DFT-r2SCAN gives Ta5C3N3 (P-31m, No. 162) a density ρ of 12.82 g cm⁻³, a decomposition energy (negative if stable) of 165 meV/atom, an E_coh of 7.79 eV per atom and a density of states at the Fermi energy of 0.27 per eV per atom. DFT-r2SCAN gives Co3Ge (Cmcm) a density ρ of 9.17 g cm⁻³, a decomposition energy (negative if stable) of 60 meV/atom, an E_coh of 4.51 eV per atom and a density of states at the Fermi energy of 0.55 per eV per atom. r²SCAN+rVV10 gives Pb5Bi21MnThTe20Se4S4 (Cm, No. 8) a density ρ of 7.85 g cm⁻³, a decomposition energy (negative if stable) of 61 meV/atom, an E_coh of 3.10 eV per atom and a density of states at the Fermi energy of 0.06 per eV per atom. DFT-r2SCAN gives CsSc8Te10 (P-3, No. 147) a density ρ of 5.32 g cm⁻³, a decomposition energy (negative if stable) of 7 meV/atom, an E_coh of 4.34 eV per atom and a density of states at the Fermi energy of 0.40 per eV per atom.